Calculated properties

r²SCAN gives the point defect P<sub>i</sub> in ZB InP (charge -1, C2 symmetry, local vibrational mode: the 2nd highest of 4 found about its light atoms) (remark: may depend on the cell's size and k-points) a proportion of the vibrational mode's kinetic energy localised on the phosphorus of the defect of 0.37, a fractional contribution to the mode kinetic energy from one P neighbor 2.17 Å from the defect's P of 0.35, a mode KE fraction on one nearby P of 0.07, a fraction of the mode's kinetic energy on one In atom 2.44 Å from the defect P atom of 0.04, a fraction of the mode's kinetic energy on a nearby In atom (larger contribution of 2 such atoms) of 0.03 and a fraction of the mode's kinetic energy on one In atom 2.49 Å from the defect P atom of 0.03.
r²SCAN predicts that the (B<sub>Mg</sub>–Sc<sub>Mg</sub>) defect complex in B1 MgO (charge 0, C1 symmetry, local vibrational mode: the 2nd highest of 2, an asymmetric O-B-O stretch) has a proportion of the vibrational mode's kinetic energy localised on the boron of the defect of 0.50, a fraction of the mode's kinetic energy on one O atom 1.50 Å from the defect B atom of 0.13, a fraction of the mode's kinetic energy on one O atom 1.47 Å from the defect B atom of 0.08, a fraction of the mode's kinetic energy on a Mg atom 2.50 Å from the defect's B atom of 0.03 and an angle between ⟨110⟩ and the displacement of the defect B atom of 16 °.
r²SCAN predicts that the (Al<sub>Ga</sub>–V<sub>Ga</sub>) defect complex in wurtzite GaN (charge -3, C1 symmetry, local vibrational mode: the 2nd highest of 5 found about its light atoms, mostly of atoms other than the defect's Al) (remark: may lie within the host's longitudinal optical band) has a fraction of the mode's kinetic energy on one N atom 1.79 Å from the defect Al atom of 0.50, a fraction of the mode's kinetic energy on a nearby N atom (larger contribution of 2 such atoms) of 0.19, a normalised kinetic energy distribution (KED) weight of the N atom contributing less to the mode out of 2 nearby of 0.10 and a mode KE fraction on one nearby Ga of 0.02.
r²SCAN predicts that the point defect N<sub>Se</sub> in 2H-WSe<sub>2</sub> (space group #194) (2H polytype, at the measured lattice, charge -1, C3v symmetry, local vibrational mode: the 3rd highest of 3, mostly of atoms other than the defect's N, in a phonon gap) has a maximum kinetic energy distribution (KED) fraction among the 3 tungsten atoms 2.02 Å from the defect's nitrogen of 0.21, a fraction of the mode's kinetic energy on a W atom 2.02 Å from the defect's N atom (2nd largest fraction among 3 such atoms) of 0.19 and a fraction of the mode's kinetic energy on a W atom 2.02 Å from the defect's N atom (3rd largest fraction among 3 such atoms) of 0.18.
r²SCAN gives the (C<sub>O</sub>–N<sub>O</sub>) defect complex in ferroelectric orthorhombic HfO<sub>2</sub> (charge +1, at a 4-fold site of O, C1 symmetry, local vibrational mode: the only one, mainly a stretch of N-C) a proportion of the vibrational mode's kinetic energy localised on the carbon of the defect of 0.54 and a proportion of the vibrational mode's kinetic energy localised on the nitrogen of the defect of 0.46.
r²SCAN gives the (Be<sub>Ga</sub>–V<sub>As</sub>) defect complex in CuAu-I ordered InGaAs<sub>2</sub> (space group #115) (In and Ga in alternate (001) planes (the real alloy is mostly random), charge 0, Cs symmetry, local vibrational mode: the 2nd highest of 3) a proportion of the vibrational mode's kinetic energy localised on the beryllium of the defect of 0.93, a mode kinetic energy fraction on As at 2.24 Å from the defect Be atom (higher value of 2 such neighbors) of 0.03, a KE(As)/KE(mode) for As at 2.24 Å from defect Be (lower ratio of 2 such atoms) of 0.03 and a polar angle θ of the displacement relative to c (defect Be) of 90 °.
r²SCAN gives the (C<sub>Si</sub>–P<sub>Si</sub>) defect complex in 3C-SiC (3C polytype, charge +1, Cs symmetry, local vibrational mode: the highest of 6, mostly of atoms other than the defect's C and P, in a phonon gap) a kinetic energy distribution (KED) fraction of the mode for C at 1.67 Å from the defect C (lower-share atom of 2) of 0.03 and a normalised kinetic energy distribution (KED) weight of the C atom contributing less to the mode out of 2 nearby of 0.02.
r²SCAN gives the (Ga<sub>Al</sub>–H<sub>i</sub>) defect complex in theta-Al<sub>2</sub>O<sub>3</sub> (space group #12) (charge -1, C1 symmetry, local vibrational mode: the highest of 3, an asymmetric Al-H-Al stretch) a proportion of the vibrational mode's kinetic energy localised on the hydrogen of the defect of 0.98.
r²SCAN gives the (B<sub>C</sub>–Mg<sub>C</sub>) defect complex in C (space group #227) (charge -1, C3v symmetry, local vibrational mode: the only one, 2-fold degenerate) a proportion of the vibrational mode's kinetic energy localised on the boron of the defect of 0.33, a maximum kinetic energy distribution (KED) fraction among the 3 carbon atoms 1.51 Å from the defect's boron of 0.17, a fraction of the mode's kinetic energy on a C atom 1.51 Å from the defect's B atom (2nd largest fraction among 3 such atoms) of 0.15 and a fraction of the mode's kinetic energy on a C atom 1.51 Å from the defect's B atom (3rd largest fraction among 3 such atoms) of 0.15.
r²SCAN predicts that the (B<sub>Al</sub>–V<sub>Al</sub>) defect complex in wurtzite AlN (charge -3, C1 symmetry, local vibrational mode: the only one, mainly a stretch of N-B) (remark: the structure may be metastable in r2SCAN) has a fraction of the mode's kinetic energy on one N atom 1.50 Å from the defect B atom of 0.42, a proportion of the vibrational mode's kinetic energy localised on the boron of the defect of 0.40 and a polar angle θ of the displacement relative to c (defect B) of 66 °.
r²SCAN predicts that the (F<sub>S</sub>–O<sub>S</sub>) defect complex in molybdenite (MoS<sub>2</sub>) (space group #194) (2H polytype, at the measured lattice, charge 0, Cs symmetry, local vibrational mode: the 4th highest of 4, in a phonon gap) has a proportion of the vibrational mode's kinetic energy localised on the fluorine of the defect of 0.31, a fraction of the mode's kinetic energy on a Mo atom 2.04 Å from the defect's O atom of 0.17, a fraction of the mode's kinetic energy on a Mo atom 2.05 Å from the defect's O atom of 0.16, a fraction of the mode's kinetic energy on a Mo atom 2.02 Å from the defect's O atom of 0.08 and a polar angle θ of the displacement relative to c (defect F) of 66 °.
r²SCAN predicts that the (V<sub>As</sub>–H<sub>i</sub>) defect complex in B3 AlAs (charge 0, C2v symmetry, local vibrational mode: the 7th highest of 7, mostly of atoms other than the defect's H, in a phonon gap) (remark: the cell may be too small; may depend on the cell's size and k-points) has a fraction of the mode's kinetic energy on one Al atom 1.83 Å from the defect H atom of 0.19, a fraction of the mode's kinetic energy on one Al atom 1.84 Å from the defect H atom of 0.19, a fraction of the mode's kinetic energy on a nearby As atom (larger contribution of 2 such atoms) of 0.12 and a normalised kinetic energy distribution (KED) weight of the As atom contributing less to the mode out of 2 nearby of 0.12.
r²SCAN gives the (Li<sub>Ga</sub>–N<sub>O</sub>) defect complex in monoclinic Ga<sub>2</sub>O<sub>3</sub> (charge +3, at a 4-fold site of Ga and a 3-fold site of O, C1 symmetry, local vibrational mode: the 3rd highest of 3) (remark: may lie within the host's longitudinal optical band) a fraction of the mode's kinetic energy on one O atom 1.73 Å from the defect Li atom of 0.64 and a proportion of the vibrational mode's kinetic energy localised on the lithium of the defect of 0.19.
r²SCAN gives the (C<sub>As</sub>–V<sub>B</sub>) defect complex in zinc-blende BAs (charge 0, C3v symmetry, local vibrational mode: the 2nd highest of 5, mostly of atoms other than the defect's C, 2-fold degenerate, in a phonon gap) (remark: another spin is lower in r2SCAN; less sure, as it changed much with one k-point) a maximum kinetic energy distribution (KED) fraction among the 3 boron atoms 1.62 Å from the defect's carbon of 0.17, a fraction of the mode's kinetic energy on a B atom 1.62 Å from the defect's C atom (2nd largest fraction among 3 such atoms) of 0.12, a fraction of the mode's kinetic energy on a B atom 1.62 Å from the defect's C atom (3rd largest fraction among 3 such atoms) of 0.09, a largest single-atom fractional contribution to the kinetic energy of the mode among 5 nearby boron atoms of 0.08, a squared amplitude of the normalised mass-weighted eigenvector on a nearby B atom (2nd largest value among 5 such atoms) of 0.07 and a modal KE fraction (nearby B, 3rd highest value of 5) of 0.06.
r²SCAN predicts that the (F<sub>O</sub>–H<sub>i</sub>) defect complex in tetragonal SnO (charge 0, C2 but nearly C2v symmetry, local vibrational mode: the highest of 3) has a proportion of the vibrational mode's kinetic energy localised on the hydrogen of the defect of 0.99 and a polar angle θ of the displacement relative to c (defect H) of 90 °.
r²SCAN gives the (C<sub>Ge</sub>–F<sub>i</sub>) defect complex in Ge-I (at the measured lattice, charge -1, C2v symmetry, local vibrational mode: the highest of 3) (remark: the cell may be too small) a proportion of the vibrational mode's kinetic energy localised on the carbon of the defect of 0.94, a proportion of the vibrational mode's kinetic energy localised on the fluorine of the defect of 0.03 and an angle between ⟨100⟩ and the displacement of the defect C atom of 0 °.
r²SCAN predicts that N on Se's site next to a vacancy of Zn in zinc-blende ZnSe (space group F-43m) (charge -2, C3v symmetry, local vibrational mode: the highest of 2, 2-fold degenerate) has a proportion of the vibrational mode's kinetic energy localised on the nitrogen of the defect of 0.91, a maximum kinetic energy distribution (KED) fraction among the 3 zinc atoms 1.96 Å from the defect's nitrogen of 0.03, a fraction of the mode's kinetic energy on a Zn atom 1.96 Å from the defect's N atom (2nd largest fraction among 3 such atoms) of 0.03 and a fraction of the mode's kinetic energy on a Zn atom 1.96 Å from the defect's N atom (3rd largest fraction among 3 such atoms) of 0.03.